Simulation summary

DFT-HSE06 predicts that Mg2NbPd3 in P4/mmm has a DOS near E_F (about ±0.2 eV) of 0.341 states/eV per atom.